First-principles data

- BeIn2O4 [Pnma]: DFT-r2SCAN mass density 6.33 g/cm^3, decomposition energy (negative if stable) 34 meV per atom, energy of cohesion 4.99 eV/atom